Within OFR2, TiV3O6 [R3] is found to have a calculated band-gap energy of 0.00 eV. monoclinic AgAsO3 [C2/m] was studied in HISS (remark: doubtful), where its directionally averaged hole effective mass (harmonic mean) equals 1.051 m₀. Within rSCAN, orthorhombic ZnLiRbTeS [C222_1] is found to have a calculated band-gap energy of 2.43 eV. Rh5NiAl4 [P4/mmm] was studied in MACE-MPA-0 (machine-learned potential), where its compression modulus equals 199 GPa. A neutral Pt vacancy defect (VPt) (site 1 of 3) in orthorhombic NiPt5Ge4 [Amm2] (30-atom cell) was studied in DFT (PBEsol), where its average DOS within approximately ±0.4 eV of the Fermi level equals 0.395 states/eV per atom. triclinic Zn3MgGe2Si2O12 [P1] was studied in MACE-MPA-0+D3(BJ) (machine-learned potential), where its formation enthalpy equals -2.24 eV atom⁻¹. Within DFT (PBEsol), Sn substituting for Zn (site 1 of 2) in CaNi2Zn3 [P6/mmm] (11.1% Sn) is found to have an average DOS within approximately ±0.4 eV of the Fermi level of 0.518 states/eV per atom. Within hybrid DFT (HSE06), W2Ru3Pt [P1] is found to have an average DOS within approximately ±0.4 eV of the Fermi level of 0.681 states/eV per atom. Zr substituting for Ca (site 2 of 3) in SrCa5Mg4 [P4/mmm] (1 in 20) was studied in DFT (PBEsol), where its average DOS within approximately ±0.4 eV of the Fermi level equals 0.983 states/eV per atom. A neutral O vacancy in a sheet of CaOCl (24-atom cell, from the pure elements) was studied in DFT (PBEsol), where its formation enthalpy equals 0.80 eV. A S atom occupying a Te lattice site (STe) in hexagonal PdSrTe [P6_3/mmc] (1 in 18) was studied in PET-OMAD-S (machine-learned potential), where its substitutional energy equals -0.15 eV. orthorhombic Ti3Zr2C5 [Immm] was studied in PET-OMAD-S (machine-learned potential), where its formation enthalpy equals -0.87 eV atom⁻¹. Within DFT (r2SCAN), a Bi atom occupying a Pt lattice site (BiPt) in L12 InPt3 (16.7% Bi) is found to have an average DOS within approximately ±0.4 eV of the Fermi level of 0.418 states/eV per atom. Ag substituting for Ir (site 1 of 3) in La2Ir4RhGe3 [C222] (1 in 12) was studied in r²SCAN-L (remark: doubtful: it includes the strain energy of another functional's geometry), where its substitutional energy equals 1.63 eV. An Ir atom occupying a Hf lattice site (IrHf) in tetragonal HfSrO3 [I4/mcm] (1 in 8) was studied in DFT (PBEsol), where its net μ_spin per cell equals 1 μB and its maximum spin magnetic moment on a single atom equals 0.497 μB. An Ir atom occupying a Pt lattice site (IrPt) (next to 3 Ni and 9 Pt) in rhombohedral Ni4Pt3 [R-3m] (16.7% Ir) was studied in DFT (r2SCAN), where its average DOS within approximately ±0.4 eV of the Fermi level equals 1.023 states/eV per atom, its spin polarization near the Fermi level equals -41.35 %, its net μ_spin per cell equals 7.436 μB and its maximum spin magnetic moment on a single atom equals 0.998 μB. The (110) facet of tetragonal In4AgZr5 [P4/mmm] (8.8 Å film) was studied in DFT (r2SCAN), where its average nearest-neighbor distance equals 3.045 Å, its film thickness t from the outermost nuclear positions equals 6.925 Å and its minimum atomic pair distance r_min equals 2.914 Å. Within hybrid DFT (HSE06), a P atom occupying a S lattice site (PS) (site 2 of 3) in monoclinic W3NbS3Se5 [Pm] (1 in 6) is found to have an average DOS within approximately ±0.4 eV of the Fermi level of 0.277 states/eV per atom. The (110) facet of tetragonal InPd8 [I4/mmm] (17.6 Å film) was studied in DFT (r2SCAN), where its average nearest-neighbor distance equals 2.771 Å, its film thickness t from the outermost nuclear positions equals 15.80 Å and its minimum atomic pair distance r_min equals 2.764 Å. monoclinic CaSr5O6 [C2/m] was studied in DFT (PBEsol), where its mean atomic volume equals 16.4 A^3/atom. Within SG4, the (10-10) facet of hexagonal GaNiHf [P-62m] (5.9 Å film) is found to have an average DOS within approximately ±0.2 eV of the Fermi level of 1.032 states/eV per atom. The (11-20) facet of hexagonal Y2CS [P6_3/mmc] (7.3 Å film) was studied in r²SCAN+rVV10, where its IP equals 3.39 eV. The (110) facet of orthorhombic AuRhLa3 [Cmcm] (11.7 Å film) was studied in DFT (r2SCAN), where its average DOS within approximately ±0.2 eV of the Fermi level equals 1.030 states/eV per atom. Within v2-sregTM, orthorhombic Sc4PBi3 [Cmmm] is found to have an average DOS within approximately ±0.4 eV of the Fermi level of 0.271 states/eV per atom.